DFT results

[PBE] manganese titanium chloride (MnTiCl₆), atomically thin sheet, -1.2% biaxial strain in its plane: E_vac − E_CBM = 5.48 eV
[HSE06@PBE] tin lead oxide (Sn₃PbO₄), atomically thin sheet, +0.8% uniaxial strain in its plane, at right angles to a shortest lattice vector (remark: doubtful): E_vac − E_CBM = 2.45 eV
[HSE06@PBE] SnS, sheet: E_vac − E_CBM = 2.89 eV
[HSE06@PBE] gallium sulfide (GaS), atomically thin sheet, -0.8% uniaxial strain in its plane, at right angles to a shortest lattice vector: E_vac − E_CBM = 3.55 eV
[PBE] NaGaI4, sheet, on the lattice of NaAlI4: E_vac − E_CBM = 5.11 eV
[LDA] Pb2Sn2I7Br, sheet (remark: doubtful): E_vac − E_CBM = 4.42 eV
[SCAN] gallium nitride (GaN), atomically thin sheet: E_vac − E_CBM = 2.95 eV
[PBEsol] WMoO6, sheet, +1.2% uniaxial strain along a shortest lattice vector (remark: doubtful): E_vac − E_CBM = 7.01 eV